DFT results

crystal  space group  case  theory  remark  result
HfZrO4  Pc  Mn on Hf's site, polar orthorhombic phase, Hf and Zr in alternate (001) planes, charge 0, spin 3/2, about C1 symmetry  r²SCAN on HSE06 geometries  -  net unpaired spin on all hafnium atoms combined 0.01 electrons; net unpaired spin on all manganese atoms combined 2.92 electrons; net unpaired spin on all oxygen atoms combined 0.04 electrons; net unpaired spin on all zirconium atoms combined 0.03 electrons
monoclinic HfO2  P21/c  In on Hf's site next to In on Hf's site, charge -1, spin 1/2, about C1 symmetry  hybrid DFT (HSE06)  this charge is never the stable one  net unpaired spin on all hafnium atoms combined -0.02 electrons; net unpaired spin on all indium atoms combined -0.01 electrons; net unpaired spin on all oxygen atoms combined 1.02 electrons
hafnon (hafnium orthosilicate)  -  Si(Hf)-V(Hf) complex, q = -1, S = 1/2, approximately C1 symmetry  DD-PBE0 on HSE06 geometries  -  net unpaired spin on all hafnium atoms combined -0.01 electrons; net unpaired spin on all oxygen atoms combined 1.01 electrons; net unpaired spin on all silicon atoms combined -0.01 electrons